Simulation summary

YScIn2N4 [I4/mmm], pressure: 8 GPa / DFT-r2SCAN / lowest optical phonon at the zone centre (negative if imaginary) 129.5 cm⁻¹
In3Al3P5As [Cm], cell parameters taken from In3Al3P5Sb / DFT-r2SCAN / lowest optical phonon at the zone centre (negative if imaginary) 61.93 cm⁻¹